Calculated properties

Compound & System & Method & Remark & Lower limit of lg(r_Si$_3$N$_4$/r_SiO$_2$) at 150 °C & Lower limit of lg(r_Si$_3$N$_4$/r_SiO$_2$) at 250 °C & Upper limit of log10 of the uptake rate on Si$_3$N$_4$ over that on SiO$_2$ at 150 °C & Upper limit of log10 of the uptake rate on Si$_3$N$_4$ over that on SiO$_2$ at 250 °C \\
\hline
NH$_2$/NH-terminated a-Si$_3$N$_4$ (4.3 and 4.3 nm⁻², respectively) versus OH-terminated a-SiO$_2$ (4.1 nm⁻²) & initial uptake of bis(cyclopentadienyl)dihydridomolybdenum with no inhibitor, 10 Pa precursor partial pressure & transition-state theory on rev-vdW-DF2//r2SCAN+rVV10 (no better than guessing on published processes) & this method missed its lab check on sticking probabilities; first steps on ideal surfaces, not a film's selectivity; one patch of a glass that a learned potential made; the limits are for a further step that takes 1 s or no time; the slab has a lower form; this approach missed its lab check on selectivity; uptake on SiO2 may be too high & -16.8 & -13.8 & -13.8 & -11.4 \\